When the F_C defect in 3C-SiC (charge state +2, 1 unpaired electron, free-carrier scattering neglected, defect concentration 1 × 10²⁰ cm⁻³) is calculated with r2SCAN + T-matrix and Boltzmann transport (remark: this method missed its lab check on dopants that give free carriers; the defect's scattering is probably a little low; leaves out scattering by the defect's spin or reorientation; may not be converged in the phonon mesh; rough, as an atom is too loosely held to be harmonic), the lattice thermal conductivity κL at 300 K including only the force-constant perturbation of the defect is 158 W m⁻¹ K⁻¹.